DFT results

According to DFT-PBEsol, the point defect V_Co^× (site 2 of 5) in trigonal NbCo3 [P3m1, #156] (36 atoms per supercell) (remark: not the ground state) has a density of states within about 0.4 eV of the Fermi level of 1.383 states/eV per atom, a spin polarisation near the Fermi level of -25.56 %, a net spin moment of the cell of 14.51 μB and a largest spin moment on one atom of 1.228 μB.
According to DFT (LDA), Sc3Ru2IrAl3 [P-62m] has a density of states within about 0.4 eV of the Fermi level of 0.682 states/eV per atom.